First-principles data

With DFT (PBE), we obtain for 4H-SiC (+0.5% biaxial strain in the (0001) plane) a unit cell dimension a of 3.109 Å, a lattice parameter c of 10.12 Å, a density of 3.143 g/cm³, an average nearest-neighbor distance ⟨d$_{NN}$⟩ of 1.901 Å, a shortest bond length from Si to its first coordination sphere of 1.900 Å and a longest Si–X distance (X = first-shell neighbor) of 1.906 Å. As measured, unstrained SiC (4H, P63mc) has a = 3.081, c = 10.085 Å and a density of 3.211 g/cm³.